Simulation summary

compound  space group  case  method  remark  result
surface reaction CHCHCCHCO_ads → CHCHCCHC_ads + O_ads on single-crystal Ir(100)  -  -  RPBE//rev-vdW-DF2  not checked against measurements  reaction energy at infinite separation of the adsorbed species 0.39 eV
B-segregated Ru(0001)/TiN(001) coincidence interface  -  1 solute per 1.01 nm², 16:11 surface unit cell match, twist angle 4.3°, TiN strain 3.1% and -0.2%  r2SCAN  not checked against measurements; an idealized interface, with no sites tried inside the TiN  free surface segregation energy, bulk Ru interstitial site → Ru fracture surface (negative when surface-bound) -1.22 eV
surface reaction CH3OH_ads → CH2OH_ads + H_ads on Rh(211) with 5.6 × 10¹⁴ cm⁻² of preadsorbed Cl  -  cell cross-section 1.07 nm^2  harmonic transition-state theory on optB88-vdW//rev-vdW-DF2  the same calculation in rev-vdW-DF2 missed its lab check on clean surfaces' barriers; the barrier may be too high, as the path starts above the reactants' lowest state  decadic logarithm of the forward rate coefficient in s⁻¹ at 200 °C 4.6; decadic logarithm of the forward rate coefficient in s⁻¹ at 300 °C 6.0; decadic logarithm of the forward rate coefficient in s⁻¹ at 400 °C 7.0; log10 of the reverse rate constant in s⁻¹ at 300 °C, per site at unit coverages 8.6
HfF4 surface with (100) orientation  -  ligand transfer F* + Al(CH3)3 → CH3* + AlF(CH3)2, which hands CH3 to a top Hf atom (originally bonded to 6 F; already with 2 CH3 in place of as many F), 1.52 nm^2 surface supercell  r2SCAN+rVV10  the ligand ends on another atom; the product has a lower form  r(C-Hf) in the product, atoms meant to bond 3.90 Å
amorphous Ga2O3 (a-Ga2O3)  -  O atom (neighbours Ga at 1.81 Å (which has 4 O), Ga at 1.94 Å (6 O), Ga at 2.00 Å (6 O)), defect-free, melt-quenched sample 5, broadened by 1 eV, energy scale aligned to the experimental peak of ZnO  r2SCAN with half a core hole  such values missed their lab check; a learned potential made the glass  onset energy of the oxygen K-edge NEXAFS spectrum at the 0.25 Mb level 532.58 eV; O K-edge absorption centroid position in the 528–548 eV window 539.33 eV; location of the 1st of 2 maxima in the O K-edge absorption cross-section 534.5 eV; position of the 2nd of 2 oxygen K-edge absorption peaks 539.8 eV
low-density a-InGaZnO4 (ρ = 5.53 g/cm³)  -  O atom (bonded to 2 Ga and 1 Zn; 2.40 Å from the defect) at an O vacancy with one H 2.7 Å away (charge -1; as H on metal; the missing O was bonded to 1 Ga and 2 Zn; the metals nearest to the vacant site are Ga at 1.4 Å, Zn at 1.8 Å, Ga at 2.9 Å, Zn at 3.4 Å and Ga at 3.7 Å)  HSE06 on r2SCAN geometries  such values missed their lab check; a learned potential made the glass; metals trap two of the electrons, and in HSE06 such forms are almost never as stable as charge +1  C_Q(¹⁷O) 4.40 MHz
amorphous In-Ga-Zn-O (In:Ga:Zn = 1:1:4)  -  Zn atom (with a share of the trapped electrons; neighbours O at 1.96, 1.99 and 2.04 Å; nearest metal Zn at 2.48 Å; 2.11 Å from the defect) at an O vacancy with one H 3.8 Å away (charge -1; as H on metal; the missing O was bonded to 1 In, 1 Ga and 2 Zn; the metals nearest to the vacant site are Zn at 1.6 Å, In at 1.6 Å, Zn at 2.1 Å, Zn at 2.4 Å and Ga at 2.9 Å)  LAK ΔSCF on r2SCAN geometries  not checked against measurements; a learned potential made the glass; it may ionize in a larger cell; metals trap two of the electrons, and in HSE06 such forms are almost never as stable as charge +1; without the cell's charged background, about 0.2 eV higher per unit of positive charge  Zn 2p XPS binding energy shift vs. the mean over Zn atoms in the defect-free film -0.04 eV
diamond(110) otherwise covered with H  -  reaction NH2* → NH* + H* (decomposition of an adsorbed fragment; the group's H moves to a surface C atom that is bonded to its site) at two bonded surface atoms (C-NH2 and bare C), slab area 1.07 nm² per cell  r2SCAN+rVV10  -  TS bond length of the new H-C bond 1.38 Å; TS bond length of the scissile N-H bond 1.41 Å; lower bound on the magnitude of the TS imaginary frequency 2218 cm-1
cubic boron arsenide  F-43m, no. 216  Ru hopping between interstitial positions, path: the lowest for long-range travel, charge 0  r2SCAN  not checked against measurements  minimum eigenvalue of ΔP_ij = P_ij(saddle) − ⟨P_ij(ground state)⟩, averaged over orientations, P being the elastic dipole tensor (positive for expansion) -2.3 eV; middle principal value of the elastic dipole difference between the transition state and the orientational average of the ground state, positive for expansion 5.0 eV; maximum eigenvalue of the elastic dipole difference P_saddle − ⟨P_gs⟩, with ⟨ ⟩ the average over orientations (positive = expansive) 13.0 eV
a layer of atomic O on the Sc-terminated ScSi(010) surface  -  axes c < a < b, 5.2 O atoms/nm²  r2SCAN+rVV10 on rescaled rev-vdW-DF2 geometries  the same calculation in rev-vdW-DF2 missed its lab check on pure metals  average binding energy per O with μ_O = E(H2O, g) − E(H2, g), negative if exothermic -1.72 eV
amorphous GeS2  -  one triplet O2 molecule, at one cell's bottleneck, centred 2.51 Å from the nearest atom of the undisturbed glass, closest contact O to S 3.06 Å, at the transition state  r2SCAN+rVV10  a learned potential made the glass; the search can miss sites where the gas takes an electron or reacts  rigid-host harmonic ω_max of the guest 1610 cm-1; 2nd highest harmonic eigenfrequency of the guest with the glass immobilised 170 cm-1; harmonic wavenumber ν̃ of the 3rd highest guest mode in a rigid glass matrix 140 cm-1; 4th highest harmonic frequency from the guest-only partial Hessian 100 cm-1; 5th highest harmonic frequency from the guest-only partial Hessian 90 cm-1
amorphous In-Ga-Zn-O (In:Ga:Zn = 1:4:1)  -  O atom (bonded to 3 Ga; 3.43 Å from the defect) at an O vacancy (charge +2; the missing O was bonded to 3 Ga; nearest metals Ga at 2.4 Å, Ga at 2.8 Å, Ga at 2.9 Å, Ga at 3.2 Å and Ga at 3.3 Å)  LAK on r2SCAN geometries  such values missed their lab check; a learned potential made the glass; includes a lasting rearrangement of the glass  C_Q(¹⁷O) 5.58 MHz
Ia-3 In2O3 with 9.5×10²⁰ S atoms/cm³ occupying 2.08% of the O positions  -  periodic charge-neutral doping, pristine r2SCAN lattice constants, SOC not included  r2SCAN  not checked against measurements  doping-induced valence band edge shift (aligned at the host cores) -0.019 eV; Bloch character retained by the valence band edge 91 %; S contribution to the valence band maximum 5.0 %; doping-induced conduction band edge shift (aligned at the host cores) 0.085 eV; spectral weight retained by the conduction band edge 97 %; S share of the CB edge 1.2 %
As_Ga defect near the HfO2-on-GaAs(110) interface  -  distance 7.1 Å into GaAs from interface 2, (110) lower face of GaAs meeting HfO2, site coordinated by 4 As  TASK  one site in one model; the same calculation in HSE06 missed its lab check  Fermi level position above the GaAs VBM where the stable charge state changes between +2 and +1 0.31 eV; Fermi level position above the GaAs VBM where the stable charge state changes between +1 and 0 0.73 eV; Fermi level position above the GaAs VBM where the stable charge state changes between 0 and -2 1.46 eV
trisilylamine adsorbed on a free monolayer of WS2  -  molecularly adsorbed at 0.72 per nm²  RPBE-D3//r2SCAN+rVV10  not checked against measurements  energy of adsorption, negative when adsorption is favorable -0.60 eV
elementary step cyclo[CH(SiH3)CHCHCHCH]_ads → cyclo[CH(SiH2)CHCHCHCH]_ads + H_ads at the Si-terminated Mo5Si3(110) surface  -  -  optB88-vdW//rev-vdW-DF2  not checked against measurements  reaction energy at infinite separation of the adsorbed species -0.90 eV